Calculated properties

## vacuum-separated HfO2 (100) slab containing 6 cation planes and constructed from the antipolar orthorhombic structure (space group Pbca), reference cell for hkl: 10.0 × 5.2 × 5.0 Å, adsorbate loading per face: 3 H2O per 26 Å²
HSE06 on r2SCAN+rVV10 geometries results
remark: the same calculation in r2SCAN+rVV10 missed its lab check; the bare film is only metastable
binding energy per adsorbed H2O relative to the pristine film (negative for favorable binding): -1.227 eV